Er₅Si₃/Si(111) stack, with Li segregation by DFT (r2SCAN) -> interface energy 0.47 J/m²
Pt₃Si/c-BN(001) stack by DFT (r2SCAN) -> interface energy 3.77 J/m²
ScPt/AlGaN₂(0001̄) stack by DFT (r2SCAN) -> interface energy 0.52 J/m²
NbIr/AlN(101̄0) stack by DFT (r2SCAN) -> interface energy 2.31 J/m²
MoPt₂Si₃/ZnTe(110) stack by DFT (r2SCAN) -> interface energy 1.11 J/m²
TiN/CdZnTe₂(110) stack by DFT (r2SCAN) -> interface energy 1.85 J/m²
ScIr/AlN(0001) stack by DFT (r2SCAN) -> interface energy 1.96 J/m²
ZrB₂/InGaP₂(110) stack by DFT (r2SCAN) -> interface energy 1.29 J/m²
Nb₅Si₃/Si(100) stack, with Ti segregation by DFT (r2SCAN) -> interface energy 1.18 J/m²
V₃Si/AlN(101̄0) stack by DFT (r2SCAN) -> interface energy 1.85 J/m²
ScPt on H-terminated diamond(001) by DFT (r2SCAN) -> interface energy 1.81 J/m²
Gd/GaAs(100) stack by DFT (r2SCAN) -> interface energy -3.55 J/m²
NiGe/In₂AsP(110) stack by DFT (r2SCAN) -> interface energy 0.82 J/m²
PtSi on Si(001), with segregated Te by DFT (r2SCAN) -> interface energy 0.83 J/m²
LaTe on AlN(000-1) by DFT (r2SCAN) -> interface energy 1.73 J/m²
PdSi/Si(110) stack, with Te segregation by DFT (r2SCAN) -> interface energy 1.01 J/m²
Ta₃B₄/Si(110) stack by DFT (r2SCAN) -> interface energy 1.43 J/m²
Nb3Pt on Si(111) by DFT (r2SCAN) -> interface energy 0.13 J/m²
PdGa₅/SiGe(100) stack by DFT (r2SCAN) -> interface energy 0.67 J/m²
PtGe/Si(110) stack by DFT (r2SCAN) -> interface energy 0.14 J/m²
NiSi₂/4H-SiC(0001) stack by DFT (r2SCAN) -> interface energy 1.61 J/m²
NbRh on diamond(111) by DFT (r2SCAN) -> interface energy 2.63 J/m²
ZrVSi/Ge(110) stack by DFT (r2SCAN) -> interface energy 0.79 J/m²
HfGe on Ge(001) by DFT (r2SCAN) -> interface energy 1.41 J/m²
TiSi/Si(111) stack, with Pd segregation by DFT (r2SCAN) -> interface energy 1.04 J/m²
CaSi/Si(100) stack, with Pt segregation by DFT (r2SCAN) -> interface energy 0.26 J/m²
Dy/3C-SiC(100) stack by DFT (r2SCAN) -> interface energy 0.80 J/m²
Zr₂Ni/3C-SiC(110) stack by DFT (r2SCAN) -> interface energy 1.31 J/m²
ScSi/O-terminated diamond(100) stack by DFT (r2SCAN) -> interface energy -5.95 J/m²
WGe₂/InP(110) stack by DFT (r2SCAN) -> interface energy 1.23 J/m²
MgIr2 on GaN(10-10) by DFT (r2SCAN) -> interface energy 1.66 J/m²
Hf5Si3 on Si(111), with segregated B by DFT (r2SCAN) -> interface energy 0.56 J/m²